DFT results

Within r2SCAN+rVV10//rev-vdW-DF2, the reaction CH2NH* → CH2N* + H* on Ru(0001) (remark: the same calculation in rev-vdW-DF2 missed its lab check) is found to have an E$_a$ from the adsorbed reactant of 0.69 eV and a saddle-point energy with respect to the gaseous reactant of -1.44 eV.